DFT results

With transition-state theory on PBEsol with r2SCAN+rVV10's prefactor, we obtain for a lone Sb adatom at a square-microfaceted A step on Zn(0001) (remark: the same calculation in r2SCAN+rVV10 missed its lab check on barriers; only a scale, as the barrier is under 3 kT) a terrace site-to-site jump frequency per path at 250 °C of 1.2e+11 s⁻¹ and a terrace site-to-site jump frequency per path at 400 °C of 2.3e+11 s⁻¹.
With r2SCAN+rVV10, we obtain for the reaction WCl5 → WCl4* + Cl* (dissociative adsorption) on clean cobalt (0001) surface (periodic surface cell, 0.84 nm²) a Bader partial charge of the reacting cobalt atom at the transition state of 0.14 e, a Bader partial charge of the reacting tungsten atom at the transition state of 1.57 e and a Bader partial charge of the reacting chlorine atom at the transition state of -0.57 e.
With HSE, we obtain for W_Ga accompanied by added H near the interface of an a-SiO$_{2}$ layer on a-InGaZnO$_{4}$ (model #2) (1.8 Å into the a-InGaZnO$_{4}$ from interface 1) (remark: one site in one model; one charge is only metastable; the glass itself may hold the carrier; the passivant doesn't stay bonded at the defect; includes a wider rearrangement of the stack; an unsure charge correction; not checked against measurements) an ε(+4/+3) − E$_{VBM}$, a-InGaZnO$_{4}$ of 3.23 eV, an ε(+4/+2) − E$_{VBM}$, a-InGaZnO$_{4}$ of 2.78 eV and an ε(+2/+1) − E$_{VBM}$, a-InGaZnO$_{4}$ of 3.05 eV.
Calculations on an In atom (bonded to 5 O at 2.03 to 2.47 Å) in a-InGaZnO (In:Ga:Zn = 4:1:1) (melt-quench model no. 6, without defects) with LAK on r2SCAN geometries (remark: such values missed their lab check, which had only other elements; a learned potential made the glass) yield a ¹¹⁵In quadrupole coupling C_Q (eQV_zz/h) of -397 MHz.
With r2SCAN-D4/SMD//B3LYP-D4, we obtain for Si-O scission by HF$_{2}$⁻(aq) in SiF$_{3}$-OAl(OH)$_{2}$(H$_{2}$O) (Al silicate cluster) (associative attack at 1 molar etchant, with 3 more water molecules included explicitly) (remark: this method missed its lab check; the change with temperature is unreliable; another path, with a much lower barrier, may be taken instead; the metal has fewer neighbors than in many solids, so may react far more easily than its film; the metal may hold too few waters; forms with a further bridge, which can be much lower, were left out) a log10 of the Eyring rate constant per bond (s⁻¹) at 80 °C and 1 M etchant of 6.5.
Calculations on gaseous MgCl(NiPr2) (name: chloro(diisopropylamido)magnesium) with ωB97M-V without VV10//ωB97X-D3(BJ) yield a total dipole moment of 2.95 D.
Calculations on interstitial Fe in beta-Si3N4 [P63/m] (in its lowest form at each charge) with HSE (remark: the supercell may bias an open shell's anisotropy; not checked against measurements) yield a formation energy sensitivity to equibiaxial tensile strain in the (001) plane for the defect with charge 0, ∂E$_{form}$/∂ε of 36 meV/% and a strain coefficient of the formation energy for uniaxial stress along [100], tension positive, charge state q = 0 of 10 meV/%.
With r²SCAN, we obtain for an O atom (of a hydroxyl; neighbours Ga at 1.87 Å (which has 4 O), In at 2.19 Å (5 O); H at 0.999 Å; 1.0 Å from the defect) at interstitial H (charge +1; as a hydroxyl; nearest metals Ga at 2.4 Å, In at 2.6 Å, Ga at 2.7 Å, Ga at 2.9 Å and Ga at 3.0 Å) in a-In-Ga-O (cation ratio In:Ga = 1:5) (remark: such values missed their lab check; a learned potential made the glass) a NQCC C_Q for ¹⁷O of 6.37 MHz and an EFG asymmetry parameter η of 0.49.